First-principles data

At the DFT-HSE06 level, orthorhombic Cs₂Te₂ [Pbam] shows a computed E_g (direct) of 1.92 eV.
According to DFT-r2SCAN, Th2SnPo [P63/mmc] has a mean atomic volume of 34.3 Å^3/atom.